[r2SCAN] rock-salt SrO: total magnetic moment per atom = 0.00 Bohr magnetons per atom
[r²SCAN+U] IrV3O9 (iridium vanadium oxide) (C2/c, monoclinic): total magnetic moment per atom = 0.00 Bohr magnetons per atom
[r2SCAN] Ru16AlSi15 (ruthenium aluminum silicide) (Fm-3m, cubic): total magnetic moment per atom = 0.00 Bohr magnetons per atom
[r²SCAN+rVV10] Bi2Ga4S9 (bismuth gallium sulfide) (P21/m, monoclinic): total magnetic moment per atom = 0.00 Bohr magnetons per atom
[r2SCAN] LiNb15N16 (lithium niobium nitride) (Fmm2, orthorhombic): total magnetic moment per atom = 0.00 Bohr magnetons per atom
[r2SCAN] Sr2CaWO6 (strontium calcium tungsten oxide) (P21/c, monoclinic): total magnetic moment per atom = 0.00 Bohr magnetons per atom
[r²SCAN+rVV10] US2O9 (P-1, triclinic): total magnetic moment per atom = 0.00 Bohr magnetons per atom
[r2SCAN] BaSrTa2O6 (Fm-3m): total magnetic moment per atom = 0.00 Bohr magnetons per atom
[r2SCAN] Ru2Ge (Pnma): total magnetic moment per atom = 0.00 Bohr magnetons per atom
[HSE06] Na2Zn2S3 (sodium zinc sulfide) (P21/c, monoclinic): total magnetic moment per atom = 0.00 Bohr magnetons per atom
[r2SCAN] Cu2HgSiTe3S (Cm, monoclinic): total magnetic moment per atom = 0.00 Bohr magnetons per atom
[r2SCAN] β-CaAlF5: total magnetic moment per atom = 0.00 Bohr magnetons per atom
[r2SCAN] V3C2 (vanadium carbide) (Cmcm, orthorhombic): total magnetic moment per atom = 0.00 Bohr magnetons per atom
[HSE06] perovskite NaSbO3 (Pnma, orthorhombic): total magnetic moment per atom = 0.00 Bohr magnetons per atom
[r2SCAN] Sr2Sc2Ge2O (I4/mmm, tetragonal): total magnetic moment per atom = 0.00 Bohr magnetons per atom
[r2SCAN] ReMnIr6 intermetallic (P-6m2, hexagonal): total magnetic moment per atom = 0.00 Bohr magnetons per atom